Simulation summary

With WC+U, we obtain for hexagonal gadolinia (+2% biaxial strain parallel to (0001), zero out-of-plane strain) a magnetic moment of 2.80 μB per atom.